Computed values

Crystal, Symmetry, Case, Functional, Remark, Result
ScAuAg, P4/mmm, -, PET-OMAD-S (machine-learned potential), -, formation energy -0.6 eV/atom
Sn2PtS6, P-3m1, -, rev-vdW-DF2, -, directionally averaged hole effective mass (harmonic mean) 1.925 mₑ
FeCoSi, P3m1, -, GGA-PBEsol, -, formation energy -0.5 eV/atom
orthorhombic Pb₃CdSe₄, #38, pressurized to 1 GPa, evGW0@PBEsol, -, median energy of optical transitions 3.167 eV
rhombohedral Bi₂S₂Se, #166, -, HSE06+D3(BJ), -, computed energy band gap 1.4 eV
triclinic C₆H₇FO₃, #1, pressurized to 4 GPa, r²SCAN+rVV10, -, electron effective mass m* 1.87 mₑ
CeCoNiAs2, P4/nmm, -, r²SCAN, doubtful, density of states within about 0.2 eV of the Fermi energy 0.646 states/eV per atom
Ti2N2Se, P63/mmc, on the lattice of Hf2N2Se, GGA-PBEsol, -, density of states within about 0.2 eV of the Fermi energy 0.215 states/eV per atom; G_H 33.39 GPa; E_VRH 85.38 GPa; elastic constant C11 128.5 GPa; elastic constant C12 54.47 GPa; elastic constant C13 33.19 GPa
orthorhombic Li₂MgBr₄, #65, +1.6% [010] uniaxial strain, GGA-PBEsol, -, cell volume per atom 23 Å^3/atom
triclinic Zn₂Si₂PSb₂As, #1, "P1 ordered phase, 50% dissimilar pairs", HSE, -, energy relative to the ordered C2 structure -2.459 meV per atom
monoclinic TiTe₃, #11, -, rev-vdW-DF2, -, formation energy -0.5 eV/atom
monoclinic Ga₂Al₆N₆AsP, #8, +3% [100] uniaxial strain, r²SCAN, -, ΔE vs. the undeformed cell 9.628 meV per atom; stress along the uniaxial loading direction (positive for tension) 8.092 GPa
orthorhombic SrNiPb₂, #63, -, GGA-PBEsol, -, cell volume per atom 26 Å^3/atom
monoclinic Ba₂SiSSe₃, #11, -, HSE, -, formation energy -1.7 eV/atom
orthorhombic Sc₂ZrNiCu₂Ga₃, #46, -, GGA-PBEsol, -, density of states within about 0.4 eV of the Fermi energy 0.515 states/eV per atom; energy relative to the ordered Amm2 structure -1.841 meV per atom
orthorhombic Mg₂AgF₅, #63, -1% isotropic strain within the (001) plane, r²SCAN+D4, -, cell volume per atom 12 Å^3/atom